| Formula | Case | Theory | Remark | log10 of the site-normalized net reaction rate in s⁻¹ at 150 °C, with competing channels neglected | log10 of the site-normalized net reaction rate in s⁻¹ at 250 °C, with competing channels neglected | log10 of the site-normalized net reaction rate in s⁻¹ at 350 °C, with competing channels neglected |
|---|---|---|---|---|---|---|
| clean ruthenium (0001) surface | reaction Ru(tmm)(CO)3 → C7H5O3Ru* + H* (by C-H scission; Ru(tmm)(CO)3 = tricarbonyl(trimethylenemethane)ruthenium) at a full inhibitor layer of (dimethylamino)dimethyl(octyl)silane (bound by SiMe2(nOct)(NMe2) → SiC12H28N* + ½ H2; 1.9 per nm²), less one molecule per cell,, 1.57 nm² supercell, gas pressure 10 Pa | transition-state theory on optB88-vdW//r2SCAN+rVV10 | not checked against measurements; assumes that the H is carried off; from a constrained structure, not a true saddle; the reference layer relaxed to a lower form; the top may be a constrained point on the way into the layer; with estimated vibrations | 2.9 | 2.1 | 1.6 |
| clean tungsten (110) surface | reaction MoCp2H2 → C10H11Mo* + H* (by C-H scission; MoCp2H2 = bis(cyclopentadienyl)dihydridomolybdenum) at a full inhibitor layer of aniline (bound by aniline → C6H6N* + ½ H2; 2.7 per nm²), 1.48 nm² supercell, gas pressure 10 Pa | transition-state theory on rev-vdW-DF2//r2SCAN+rVV10 | not checked against measurements; an unconfirmed saddle; assumes that the H is carried off; the inhibitors move aside, over an unknown barrier; with estimated vibrations | -6.5 | -5.5 | -4.7 |